DFT results

At the PET-OMat-S (machine-learned potential) level, NiO in R-3m (-1.5% biaxial strain in the (0001) plane) shows an energy relative to the unstrained cell of 4.032 meV/atom and a mean in-plane stress, positive in tension of -4.676 GPa.

According to DFT-PBEsol, Hf<sub>3</sub>Nb<sub>2</sub>O<sub>10</sub> in I4/mmm (+1.2% biaxial strain in the (001) plane) has an energy relative to the unstrained cell of 5.433 meV/atom and a mean in-plane stress, positive in tension of 7.179 GPa.

According to GFN1-xTB (tight binding), Ga4PAs2Sb in R3m (+2% biaxial strain in the (0001) plane) has an energy relative to the unstrained cell of 7.004 meV/atom and a mean in-plane stress, positive in tension of 2.192 GPa.

At the DFT-PBEsol level, SrBaRu2O6 in P4/mmm (-1% biaxial strain in the (001) plane) (remark: doubtful) shows an energy relative to the unstrained cell of 3.463 meV/atom.

At the DFT-r2SCAN level, a freestanding sheet of SbGaSe<sub>2</sub>Te (+1% biaxial strain in its plane) (remark: doubtful: it includes the strain energy of another functional's geometry) shows an energy relative to the unstrained cell of -2.009 meV/atom.

According to DFT (LDA), ZrTi<sub>2</sub>GeO<sub>8</sub> in P2 (+1.5% uniaxial strain along [010]) has an energy relative to the unstrained cell of 1.308 meV/atom and a uniaxial stress, positive in tension of 2.447 GPa.

At the rev-vdW-DF2 level, h-BN (-2.4% biaxial strain in the (0001) plane) shows an energy relative to the unstrained cell of 37.42 meV/atom and a mean in-plane stress, positive in tension of -29.32 GPa.

At the rigid-ion Morse (force field) level, Ca<sub>4</sub>ZnO<sub>5</sub> in I4/mmm (+3% uniaxial strain along [001], other dimensions held) shows an energy relative to the unstrained cell of 8.507 meV/atom and a uniaxial stress, positive in tension of 6.560 GPa.

According to SCAN, tetragonal perovskite PbTiO<sub>3</sub> (-3% biaxial strain in the (001) plane) has an energy relative to the unstrained cell of 4.453 meV/atom and a mean in-plane stress, positive in tension of -2.472 GPa.

According to r2SCAN+rVV10, ordered WS<sub>1.75</sub>Se<sub>0.25</sub> in P3m1 (+2.4% biaxial strain in the (0001) plane) has an energy relative to the unstrained cell of 19.05 meV/atom and a mean in-plane stress, positive in tension of 6.658 GPa.

At the PET-OMat-S (machine-learned potential) level, Ag<sub>3</sub>Cu<sub>3</sub>Sn<sub>2</sub> in Pmm2 (-2% biaxial strain in the (001) plane) shows an energy relative to the unstrained cell of 2.940 meV/atom and a mean in-plane stress, positive in tension of -1.393 GPa.

According to PET-MAD-S 1.6 (machine-learned potential), WRu<sub>3</sub>O<sub>8</sub> in Pmmm (+0.5% biaxial strain in the (001) plane) has an energy relative to the unstrained cell of 0.992 meV/atom and a mean in-plane stress, positive in tension of 2.947 GPa.